DFT results

* TiPtSi2(010) slab in No. 26, slab thickness = 19.9 Å: optB86b-vdW E_vac − EF 4.88 eV
* η-AuSn4(001) slab in No. 68, slab thickness = 13.0 Å: PBE E_vac − EF 4.22 eV
* ordered Ga0.5In0.5N(11-20) slab in No. 166, slab thickness = 6.3 Å: PBE E_vac − EF 4.66 eV
* TaWO4(100) slab in No. 65, slab thickness = 14.0 Å: PBE E_vac − EF 4.25 eV
* ordered GaSb0.5As0.5 in No. 99, 2D sheet, 2 layers thick: LDA (remark: doubtful) E_vac − EF 5.16 eV
* Li2AuGa(110) slab in No. 216, slab thickness = 10.9 Å: r2SCAN+SOC E_vac − EF 3.87 eV
* Pd3B(001) slab in No. 62, slab thickness = 12.1 Å: PBEsol E_vac − EF 5.05 eV
* monoclinic Cr3S4(001) slab, slab thickness = 16.2 Å: PBEsol E_vac − EF 5.20 eV
* ZrNbN2 in P-6m2, (11-20) surface, 7.6 Å film: AM05 E_vac − EF 3.23 eV
* CaBe2Ge2 in P4/nmm, (100) surface, 5.9 Å film: RPBE+D3 E_vac − EF 4.04 eV
* Hf2ZrNb2S10, point defect Sb_S (site 6 of 10) in a sheet, 5% Sb doping: PBEsol (remark: doubtful) E_vac − EF 5.47 eV
* CuBiOTe(100) slab in No. 129, slab thickness = 6.0 Å: r²SCAN E_vac − EF 3.69 eV